Computed values

Compound, Space group, Case, Functional, Remark, Result
Ti6Pb2O, P-3m1, "Mn substituting for Pb, 1 in 6", BLYP, doubtful: it includes the strain energy of another functional's geometry, energy of substitution 0.25 eV
VW3N4, Imm2, "(100) surface, 5.7 Å film", PBEsol, -, electron work function 4.62 eV
MgScCuZn, F-43m, "(110) face, 6.8 Å film", v2-sregTM, -, density of states N(E) averaged over approximately EF ± 0.2 eV 0.708 states/eV per atom
TaW4Mo, P21/m, -, MACE-MPA-0 (machine-learned potential), -, frequency of the lowest Γ-point optical mode (negative values denote imaginary frequencies) 112.2 cm⁻¹
Nb3ReSe8, -, "neutral vacancy on the Se sublattice (V_Se) (site 3 of 4) in a sheet, 36-atom cell", r2SCAN, -, density of states N(E) averaged over approximately EF ± 0.4 eV 0.289 states/eV per atom; total magnetization of the cell 0.033 μ_B; largest local magnetic moment (spin contribution) 0.344 μ_B
MgHg2SSe2, Cmc21, "(010) face, 7.3 Å film", r²SCAN+D3(BJ)-ATM, -, conduction band minimum below the vacuum level 4.39 eV
Sc5Al3N8, R-3m, "As incorporated on the N sublattice (As_N) (site 3 of 4), 3.12% As", r2SCAN, -, unit-cell edge length a 3.096 Å; c 60.46 Å; average distance from the dopant site to its 6 nearest neighbors 2.400 Å; relative change in volume per atom 2.480 %
Ir2Co3Ag, P3m1, -, r2SCAN, -, volume per atom 13.3 Å^3/atom
Ba6RhSb2, P31m, "neutral N interstitial (N_i), 27-atom cell, from the pure elements", PET-OMAD-S (machine-learned potential), -, energy of formation -1.30 eV
ZrNbSe2Te2, P2/m, "Bi incorporated on the Te sublattice (Bi_Te), 1 in 8", LDA, doubtful: it includes the strain energy of another functional's geometry, energy of substitution 1.23 eV
Mg2PdAu6, C2/m, "(010) surface, 7.9 Å film", r²SCAN+SOC, doubtful: it includes the strain energy of another functional's geometry, surface energy γ 1.25 J/m²
Zr2CuAl5, Pbam, "Ta incorporated on the Zr sublattice (Ta_Zr), 1 in 8", MS-PBEl, doubtful: it includes the strain energy of another functional's geometry, energy of substitution 1.13 eV